Simulation summary

formula & system & theory & remark & passivation reaction energy (negative if exothermic) exchanging atoms with F2 molecules (Fermi level at mid-gap of β-Ga2O3) [eV] & passivation reaction energy (negative if exothermic) from HF, releasing 1/2 H2 (Fermi level at mid-gap of β-Ga2O3) [eV] \\
\hline
O vacancy with added F near the interface of amorphous Al$_2$O$_3$ on β-Ga$_2$O$_3$($\bar{2}$01) & 0.7 Å into the amorphous Al2O3 from interface 2 & HISS & one site in one model; a lower structure may be missing; not checked against measurements & -3.87 & -0.83 \\